## In3GaP4 (Pmm2)
MACE-MPA-0 (machine-learned potential) results
isotropic shear modulus μ (Hill approximation): 31.22 GPa
VRH Young's modulus: 81.59 GPa
Poisson's ratio ν_H in the Hill approximation: 0.306
empirical Vickers hardness estimate: 4.715 GPa
longitudinal sound speed in the polycrystalline material: 5.028 km/s
polycrystalline shear wave velocity: 2.656 km/s

## Pb3STe2 (P-3m1)
r²SCAN results
isotropic shear modulus μ (Hill approximation): 27.06 GPa
VRH Young's modulus: 67.99 GPa
C11: 80.47 GPa
C12: 24.92 GPa
C13: 35.11 GPa

## Zn2C (Fm-3m)
PET-MAD-S 1.6 (machine-learned potential) results
isotropic shear modulus μ (Hill approximation): 72.69 GPa
VRH Young's modulus: 187.9 GPa
C11: 304.7 GPa
C12: 74.38 GPa
C44: 52.94 GPa
Poisson's ratio ν_H in the Hill approximation: 0.293

## Hg6S3Te2Se (P31m)
GGA-PBE results
remark: doubtful
isotropic shear modulus μ (Hill approximation): 12.02 GPa
VRH Young's modulus: 32.88 GPa
C11: 56.32 GPa
C12: 36.50 GPa
C13: 28.03 GPa
C33: 73.71 GPa

## HfCo6Ge3Si3 (P-6m2)
PET-OMat-S (machine-learned potential) results
isotropic shear modulus μ (Hill approximation): 109.3 GPa
VRH Young's modulus: 274.1 GPa
C11: 314.3 GPa
C12: 98.97 GPa
C13: 100.4 GPa
C33: 464.5 GPa

## ScYN2 (P4/mmm)
GGA-PBE results
isotropic shear modulus μ (Hill approximation): 132.9 GPa
VRH Young's modulus: 318.4 GPa
C11: 353.9 GPa
C12: 79.96 GPa
C13: 91.40 GPa
C33: 348.3 GPa

## KSrCl3 (P4/mbm)
PET-OMAD-S (machine-learned potential) results
isotropic shear modulus μ (Hill approximation): 9.14 GPa
VRH Young's modulus: 24.16 GPa
C11: 28.76 GPa
C12: 22.74 GPa
C13: 9.56 GPa
C33: 65.88 GPa

## GaAlBSb3 (P3m1)
PET-MAD-S 1.6 (machine-learned potential) results
isotropic shear modulus μ (Hill approximation): 36.67 GPa
VRH Young's modulus: 91.40 GPa
C11: 106.3 GPa
C12: 35.36 GPa
C13: 28.02 GPa
C33: 149.0 GPa

## rock-salt VC (Fm-3m)
PET-OMAD-S (machine-learned potential) results
isotropic shear modulus μ (Hill approximation): 177.5 GPa
VRH Young's modulus: 440.5 GPa
C11: 587.2 GPa
C12: 131.8 GPa
C44: 150.1 GPa
Poisson's ratio ν_H in the Hill approximation: 0.241
experimental value: shear modulus 157 GPa (298 K), Young's modulus 422 GPa, Poisson's ratio 0.22 (cubic)

## Hg4SSe3 (Pm)
Stillinger-Weber (force field) results
isotropic shear modulus μ (Hill approximation): 20.02 GPa
VRH Young's modulus: 53.59 GPa
Poisson's ratio ν_H in the Hill approximation: 0.339
longitudinal sound speed in the polycrystalline material: 3.176 km/s
polycrystalline shear wave velocity: 1.569 km/s
Debye temperature Θ_D from the average sound velocity: 174.1 K

## Sb (Pm-3m)
PET-OMAD-S (machine-learned potential) results
isotropic shear modulus μ (Hill approximation): 30.76 GPa
VRH Young's modulus: 79.15 GPa
ΔE (vs. R-3m phase): 21.63 meV atom⁻¹
experimental value: Sb (R-3m): shear modulus 19.61 GPa (polycrystal, 298 K), Young's modulus 79 GPa

## RhCo3Si4 (R3)
MACE-MPA-0 (machine-learned potential) results
isotropic shear modulus μ (Hill approximation): 117.0 GPa
VRH Young's modulus: 302.0 GPa
C11: 386.2 GPa
C12: 152.2 GPa
C13: 165.4 GPa
C33: 430.5 GPa